When gaseous SiF3Cl (name: chlorotrifluorosilane) is calculated with ωB97M-V without VV10//ωB97X-D3(BJ), the μ is 0.67 D and the isotropic static electronic polarizability is 5.33 Å3.
We ran r²SCAN+rVV10 on MoOCl4 adsorbed on amorphous Al2O3 with 7.2 OH per nm² (1.11 nm² cell) (remark: includes a surface proton's move; one patch of a glass that a learned potential made; the slab has a lower form) and found that its change in the surface-normal dipole moment per cell on adsorption, positive if its positive end is on the vacuum side is -0.26 e Å, its zero-point correction to the adsorption energy, ΔE_ZPE is 0.07 eV and its entropy of adsorption in the harmonic approximation at 250 °C and 1 bar is -188 J/(mol K).